DFT results

Task: estimate the r2SCAN+rVV10 result for the (20-1) surface of Mn2NbSe6 (C2/m) (ending in 2 Se over Se).
Answer: outer atoms move out from slab middle (Se) 0.02 Å

Q: What does HSE06 give for Ta hopping between interstitial positions in ordered zinc-blende SiGe (singly positive, unpaired electrons: 2)?
A: The migration barrier (in all three dimensions) is 2.04 eV.